crystal & space group & system & theory & result \\
\hline
Mg2FeGa3 & P63/mmc & (10-10) surface, 4.5 Å film & PBEsol+DMFT & maximum PM-phase persistent d-shell moment 1.568 Bohr magnetons; instantaneous d-shell moment (maximum over sites) 2.165 Bohr magnetons; mass enhancement m*/m 2.692 \\
half-Heusler PdZrGe & No. 216 & - & LAK & conduction-band effective mass 0.76 mₑ \\